Computed values

Calculations on Y2ZnAl in #123 with SevenNet-l3i5 (machine-learned potential) yield a bulk modulus B of 64 GPa.